DFT results

| Compound | Space group | Case | Theory | Remark | Result |
|---|---|---|---|---|---|
| hexagonal lanthanum oxide | - | nitrogen-for-oxygen substitution (N$_\text{O}$) | PBE0 | N_O(+4) may not be converged; N_O(+3) may not be converged | metastable transition level above valence band (+4/+3) 2.10 eV |
| monoclinic hafnium oxide | - | indium–silicon complex (In$_\text{Hf}$–Si$_\text{Hf}$) | HSE06 hybrid DFT | some electrons of In_Hf–Si_Hf(-2) may be the host's own | net spin moment (charge -2) 1 μB |
| (103) PuRh$_{2}$Si$_{2}$ surface | No. 139 | Rh-terminated, with Si beneath | r2SCAN meta-GGA | - | surface energy 1.65 J/m² |
| Sr3W2O9 | C2/c | interstitial Sr, in the growth that favours it most | r2SCAN with HSE06 band edges | further charges may be stable | formation energy with Fermi level at valence band top (charge +2) 0.18 eV; formation energy with Fermi level at valence band top (charge +1) 3.79 eV; formation energy with Fermi level at valence band top (charge 0) 7.55 eV |
| scheelite-type yttrium orthovanadate | - | molybdenum-for-vanadium substitution (Mo$_\text{V}$) | DD-RSH-CAM | - | transition level above valence band (+1/0) 3.96 eV; transition level below conduction band (+1/0) 1.75 eV |
| fcc Ca | Fm-3m | (111) surface, ending in Ca over Ca | r2SCAN meta-GGA | - | surface energy 0.50 J/m² |
| (110) Ni$_{2}$Zn$_{3}$Ge surface | No. 227 | NiZn$_{2}$-terminated, with Ge beneath and, on the other side, Ni$_{2}$Zn$_{2}$Ge-terminated, with NiZn$_{2}$ beneath | r2SCAN meta-GGA | - | mean surface energy 1.43 J/m²; mean tensile surface stress averaged over directions 1.4 N/m |
| (0001) TiCrC surface | No. 189 | Ti$_{3}$C-terminated, with Cr$_{3}$C$_{2}$ beneath | r2SCAN meta-GGA | - | work function 3.61 eV |
| (102) SrNiC$_{2}$ surface | No. 38 | Ni-terminated, with Sr beneath, from the bulk band edges | HSE06 hybrid DFT | - | electron affinity 2.90 eV |
| (130) C$_{10}$H$_{8}$N$_{6}$Se$_{2}$Zn surface | No. 64 | H-terminated, with H (out of HSe), C (out of C$_{4}$H$_{2}$N), C, CH (out of C$_{4}$H$_{2}$N), H, N, HSe, C$_{3}$HN (out of C$_{4}$H$_{2}$N), N, C, C$_{2}$H$_{2}$N (out of C$_{4}$H$_{2}$N), H, N, Zn, N and HSe beneath, from the bulk band edges | r2SCAN+rVV10 | - | electron affinity 3.33 eV |
| low-temperature monoclinic barium bismuthate | No. 14 | chlorine-for-oxygen substitution (Cl$_\text{O}$), site 4e at 0.31 0.01 0.24, in the growth that favours it most | r2SCAN with HSE06 band edges | further charges may be stable | formation energy with Fermi level at valence band top (charge +1) 2.27 eV |
| (010) monoclinic arsenic triselenide surface | - | Se-terminated, with Se and As beneath, from the bulk band edges | HSE06 hybrid DFT | - | ionization potential 5.71 eV |
| (100) Yb$_{2}$GeSe$_{4}$ surface | No. 11 | terminated by Ge (out of YbGe), with 2 Se, Yb (out of YbGe) and Yb beneath | r2SCAN+rVV10 | - | tensile surface stress averaged over directions 1.3 N/m |
| (10$\bar{1}$1) SrZn$_{2}$F$_{6}$ surface | No. 162 | F-terminated, with F and Zn beneath | r2SCAN meta-GGA | - | outer atoms move out from slab middle (F) -0.06 Å |
| MoAl$_{12}$ | No. 204 | neutral aluminum vacancy (V$_\text{Al}$), Al-rich | r2SCAN meta-GGA | - | unrelaxed formation energy 1.92 eV; change of net moment 0.0 μB |
| lithium tellurite (Li$_{2}$TeO$_{3}$) | No. 15 | (001) surface, Te-terminated, with O beneath | r2SCAN+rVV10 | - | cleavage energy 19.5 meV/Å²; tensile surface stress averaged over directions 0.0 N/m |
| Ba2Al2O5 | Imma | O vacancy, site 4c at 0.25 0.25 0.25 | r2SCAN with HSE06 band edges | further charges may be stable; The perfect crystal gains by a distortion that a defect or a carrier set off in another calculation, so it is probably unstable at 0 K, and these numbers are for the undistorted form; From another starting structure this defect rearranged the whole cell, so a lower form exists, its energies are upper limits, and its levels may be wrong | emission width at 300 K (electron capture at charge +2) 0.73 eV |
| (111) Fe$_{15}$Ge surface | No. 65 | terminated by 8 Fe, with Fe$_{7}$Ge beneath | r2SCAN meta-GGA | - | work function 4.84 eV |
| akimotoite (magnesium metasilicate) | - | ytterbium-for-magnesium substitution (Yb$_\text{Mg}$) | r2SCAN with HSE06 band edges | - | transition level above valence band (+2/+1) 0.53 eV; transition level below conduction band (+2/+1) 7.60 eV; transition level above valence band (+1/0) 4.67 eV; transition level below conduction band (+1/0) 3.46 eV |
| platinum disulfide (PtS$_{2}$) | No. 166 | fluorine-for-sulfur substitution (F$_\text{S}$), in the growth that favours it most | r2SCAN+rVV10 with HSE06 band edges | - | formation energy with Fermi level at valence band top (charge +1) 0.20 eV; formation energy with Fermi level at valence band top (charge 0) 1.21 eV; formation energy with Fermi level at valence band top (charge -1) 2.67 eV; formation energy with Fermi level at valence band top (charge -2) 4.63 eV; formation energy with Fermi level at valence band top (charge -3) 6.83 eV |
| MgCdTe2 | Pmc21 | F on Te's site, site 2a at 0 0.16 0.63 | HSE06 hybrid DFT | - | transition level above valence band (+1/-1) 1.73 eV; transition level below conduction band (+1/-1) 0.69 eV |
| (152) ordered Ga$_{0.2}$Al$_{0.8}$P surface | No. 44 | GaAl$_{4}$P$_{5}$-terminated, with GaAl$_{4}$P$_{5}$ beneath, from the bulk band edges | HSE06 hybrid DFT | - | electron affinity 3.85 eV |
| (001) Pd$_{5}$AlI$_{2}$ surface | No. 139 | I-terminated, with 2 Pd beneath | r2SCAN+rVV10 | - | work function 4.65 eV |
| (001) NaCdSb surface | No. 62 | Na-terminated, with Sb beneath | r2SCAN+rVV10 | - | outer atoms move out from slab middle (Na) -0.06 Å |
| NaLaTiO4 | P4/nmm | (102) surface, ending in Na over O, from the bulk band edges | HSE06 hybrid DFT | - | ionization potential 6.11 eV |
| (10$\bar{1}$0) LiPdGaF$_{6}$ surface | No. 163 | terminated by LiF$_{2}$ (out of LiGaF$_{4}$), with GaF$_{2}$ (out of LiGaF$_{4}$) and Pd$_{2}$F$_{4}$ beneath | r2SCAN meta-GGA | - | surface energy 0.63 J/m² |
| cubic K2PtBr6 | Fm-3m | (110) surface, ending in 2 Br over K2PtBr2, from the bulk band edges | HSE06 hybrid DFT | - | electron affinity 5.36 eV |
| AlTi$_{3}$N$_{4}$ | No. 221 | neutral titanium vacancy (V$_\text{Ti}$), Ti-rich | r2SCAN meta-GGA | - | formation energy 2.28 eV |
| Cs$_{2}$Sn(NH$_{2}$)$_{6}$ | No. 147 | cesium vacancy (V$_\text{Cs}$), in equilibrium with the phases into which the crystal would decompose | r2SCAN+rVV10 with HSE06 band edges | further charges may be stable | formation energy with Fermi level at valence band top (charge 0) 2.50 eV; formation energy with Fermi level at valence band top (charge -1) 4.11 eV |
| (001) ScSbS$_{3}$ surface | No. 11 | terminated by 2 S, with Sb beneath | r2SCAN+rVV10 | - | cleavage energy 17.1 meV/Å²; tensile surface stress averaged over directions 0.1 N/m |
| (100) Ba$_{2}$Pt$_{3}$O$_{8}$ surface | No. 12 | Ba-terminated, with 3 O beneath | r2SCAN meta-GGA | The ionisation energy lies outside the usual range, so it may be wrong | surface energy 0.64 J/m² |
| potassium hexachlororuthenate(IV) | C2/m | (100) surface, outermost layer Cl, subsurface K, from the bulk band edges | HSE06 hybrid DFT | - | electron affinity 5.02 eV |